crystal  space group  theory  result
HgCd3S3Te  P3m1  Stillinger-Weber (force field)  volume 26.9 Å³ per atom
CdAl5  Pmma  PBEsol  density of states within about 0.4 eV of the Fermi level 0.386 states/eV per atom